{"compound": "ScTaN2", "space_group": "P6_3/mmc, hexagonal", "system": "N-site O, sublattice concentration 1/16", "method": "DFT-PBEsol", "density of states within about 0.4 eV of the Fermi level [states/eV per atom]": 0.210}
{"compound": "Ti2HfCN2", "space_group": "Imm2, orthorhombic", "system": "neutral antisite Ti on the Hf sublattice, cell size N_atoms = 30", "method": "DFT-PBEsol", "density of states within about 0.4 eV of the Fermi level [states/eV per atom]": 0.345}
{"compound": "Pt3Al7", "space_group": "Im-3m, cubic", "method": "DFT-PBE", "remark": "doubtful: the k-mesh, or the interpolation on it, may be too coarse", "density of states within about 0.4 eV of the Fermi level [states/eV per atom]": 0.255}
{"compound": "TaMoS2Se2", "space_group": "P3m1, trigonal", "system": "neutral Ta monovacancy, cell size N_atoms = 24", "method": "DFT (LDA)", "remark": "doubtful", "density of states within about 0.4 eV of the Fermi level [states/eV per atom]": 0.245}
{"compound": "Nb2W2S5Se3", "space_group": "P3m1, trigonal", "system": "Se-site Bi (site 2 of 3), sublattice concentration 1/9", "method": "GFN1-xTB (tight binding)", "density of states within about 0.4 eV of the Fermi level [states/eV per atom]": 0.556}
{"compound": "LuCu5", "space_group": "F-43m, cubic", "system": "neutral Cu monovacancy (16-fold site), cell size N_atoms = 24", "method": "r2SCAN+SOC", "density of states within about 0.4 eV of the Fermi level [states/eV per atom]": 0.437}
{"compound": "RhPt", "space_group": "R-3m, rhombohedral", "system": "neutral Pt monovacancy, cell size N_atoms = 32", "method": "DFT-PBEsol", "density of states within about 0.4 eV of the Fermi level [states/eV per atom]": 1.514}
{"compound": "SnPtSe4", "space_group": "P2/m", "system": "As substituting for Se (next to 1 Pt and 2 Sn), 1 in 16", "method": "DFT-PBEsol", "density of states within about 0.4 eV of the Fermi level [states/eV per atom]": 0.240}
{"compound": "MgScB4", "space_group": "Pmmm, orthorhombic", "system": "Mg-site Cu, sublattice concentration 1/4", "method": "DFT-PBEsol", "density of states within about 0.4 eV of the Fermi level [states/eV per atom]": 0.211}
{"compound": "HfTaNbC3", "space_group": "P3m1", "system": "Zr substituting for Nb, 1 in 4", "method": "WC", "density of states within about 0.4 eV of the Fermi level [states/eV per atom]": 0.283}
{"compound": "omega-phase Zr", "system": "neutral vacancy (14-fold site), cell size N_atoms = 36", "method": "DFT-PBE", "density of states within about 0.4 eV of the Fermi level [states/eV per atom]": 1.146}
{"compound": "Nb2CN", "space_group": "R-3m", "system": "neutral C-on-N antisite, 28-atom cell", "method": "DFT-r2SCAN", "density of states within about 0.4 eV of the Fermi level [states/eV per atom]": 0.319}
{"compound": "WSiC2", "space_group": "R3m, rhombohedral", "system": "Si-site Ga, 25% Ga-doped", "method": "revPBE", "density of states within about 0.4 eV of the Fermi level [states/eV per atom]": 0.328}
{"compound": "Ru2Al3", "space_group": "I4/mmm", "system": "Pb substituting for Al (next to 9 Al and 5 Ru), 1 in 15", "method": "DFT-PBE", "density of states within about 0.4 eV of the Fermi level [states/eV per atom]": 0.306}
{"compound": "ScS", "space_group": "R-3m", "system": "Se substituting for S, under +3% of biaxial strain in the (111) plane, 1 in 16", "method": "DFT-PBE", "density of states within about 0.4 eV of the Fermi level [states/eV per atom]": 0.575}
{"compound": "RuCuAl12", "space_group": "Amm2", "system": "Zn substituting for Al (next to 9 Al and 2 Ru), 1 in 48", "method": "DFT-r2SCAN", "density of states within about 0.4 eV of the Fermi level [states/eV per atom]": 0.378}
{"compound": "Ni3Al2", "space_group": "P4/mmm", "method": "DFT-PBEsol", "density of states within about 0.4 eV of the Fermi level [states/eV per atom]": 0.659, "spin polarisation near the Fermi level [%]": -7.93, "largest spin moment on one atom [μB]": 0.205}
{"compound": "rock-salt InN", "space_group": "Fm-3m, cubic", "system": "neutral N self-interstitial, cell size N_atoms = 32", "method": "DFT-PBEsol", "remark": "doubtful", "density of states within about 0.4 eV of the Fermi level [states/eV per atom]": 0.133}
{"compound": "D019 WCo3", "space_group": "P6_3/mmc, hexagonal", "method": "DFT-r2SCAN", "density of states within about 0.4 eV of the Fermi level [states/eV per atom]": 0.598, "spin polarisation near the Fermi level [%]": -0.15, "largest spin moment on one atom [μB]": 0.624}
{"compound": "NiCo2S4", "space_group": "I41/amd", "system": "Cu substituting for Ni, 1 in 4", "method": "DFT (LDA)", "density of states within about 0.4 eV of the Fermi level [states/eV per atom]": 0.497}
{"compound": "L12 Pd3Fe", "space_group": "Pm-3m, cubic", "system": "neutral Fe monovacancy, cell size N_atoms = 32", "method": "DFT-PBEsol", "density of states within about 0.4 eV of the Fermi level [states/eV per atom]": 0.940, "spin polarisation near the Fermi level [%]": -34.63, "net spin moment of the cell [μB]": 30.14, "largest spin moment on one atom [μB]": 3.309}
{"compound": "Sc2AgAl", "space_group": "Fm-3m", "method": "DFT (LDA)", "remark": "doubtful", "density of states within about 0.4 eV of the Fermi level [states/eV per atom]": 0.873}
{"compound": "TiPdNi2Si4", "space_group": "Pm, monoclinic", "system": "Si-site Al (site 3 of 4), 6.25% Al-doped", "method": "DFT-PBEsol", "density of states within about 0.4 eV of the Fermi level [states/eV per atom]": 0.571}
{"compound": "δ-TiH2", "system": "neutral H monovacancy, cell size N_atoms = 48", "method": "DFT-PBE", "density of states within about 0.4 eV of the Fermi level [states/eV per atom]": 0.463}